DFT-r2SCAN run on H interstitial in a TiN(001)/amorphous HfO2/TiN(001) stack, N = 8.6×10¹³ cm⁻², inside the electrode at 3.2 Å from interface 1 (remark: one site in one model; not checked against measurements) finished: defect formation energy at the electrode Fermi level, referenced to H2 molecules = 2.34 eV